Simulation summary

## Pb4ZnSe3Te2 in R-3m
r²SCAN results
mh* (harmonic average over directions): 0.166 m_0